DFT results

| crystal | symmetry | system | functional | remark | ⟨d(O–Ga)⟩ (defect O, 3 neighbors, 64-site cell, 1 k-point) [angstrom] |
|---|---|---|---|---|---|
| zinc-blende GaAs | F-43m | O on As's site next to a vacancy of Ga, charge -2, C3v symmetry | PBEsol at r2SCAN's lattice | the cell may be too small | 2.010 |